DFT results

Ta2CN (P3m1) / r²SCAN / near-Fermi-level density of states (DOS, window half-width ≈ 0.4 eV) 0.495 states/eV per atom
Sb4Se3Te3 (Pm), two-dimensional (2D) nanosheet, 1L / HSE06@PBE (remark: doubtful) / ionisation energy 5.03 eV
Ge7Si5 (P3m1), neutral missing Si atom (v_Si) (site 4 of 5), 48-site supercell, μ_Si at the Si-rich limit / PET-MAD-S 1.6 (machine-learned potential) / E_f 2.71 eV
Li2NbBiO6 (11-20) surface (R-3), 10.4 Å thin film / PBE / electron affinity (EA) 6.12 eV